crystal & space group & method & result \\
\hline
ilmenite-type MnGeO3 & R-3 & r²SCAN+U & bulk modulus 184 GPa \\
orthorhombic YPtCu & Pnma & DFT-r2SCAN & energy of formation -0.87 eV/atom \\
tetragonal LaAuSb$_{2}$ & P4/nmm & rev-vdW-DF2 & energy of formation -0.79 eV/atom \\
orthorhombic cadmium diphosphide & Pna2$_{1}$ & r²SCAN+rVV10 & bulk modulus 65 GPa \\